Simulation summary

## rhombohedral MoPd₂(10-11) (R-3m), 11.9 Å thick film
OFR2 results
average DOS within approximately ±0.2 eV of the Fermi level: 1.141 states/eV per atom

## cubic La₂IrPd(110) (Fm-3m), 7.6 Å thick film
HSE06 results
remark: doubtful
average DOS within approximately ±0.2 eV of the Fermi level: 0.543 states/eV per atom